First-principles data

crystal; case; method; remark; result
pristine Pt(111); "reaction Hf(NMe2)4 → C8H23HfN4* + H* (by C-H scission; Hf(NMe2)4 = tetrakis(dimethylamido)hafnium) at a full inhibitor layer of aniline (bound by aniline → aniline*; 1.8 per nm²), A = 1.67 nm², P = 10 Pa"; transition-state theory on optB88-vdW//r²SCAN+rVV10; "not checked against measurements; with estimated vibrations"; log10 of the rate constant of the reaction from the adsorbed state in s⁻¹ (250 °C) 3.2
bare Mo(110) surface; "surface Mo atom (bonded to H and 10 Mo, and to C of the adsorbate; level with the adsorbate-free surface's top heavy atom) beside the adsorbed product of the step Et* → CH2=CH2* + H* (earlier: Et is adsorbed alone), surface concentration Γ = 0.89 nm⁻²"; PBEsol ΔSCF on r²SCAN+rVV10 geometries; the product may have lower forms; "core-level Mo 3d5/2 binding energy (from the Fermi level, calibrated to one measured line) 227.72 eV; core-level Mo 3d5/2 binding-energy shift (relative to the substrate's own line) -0.18 eV"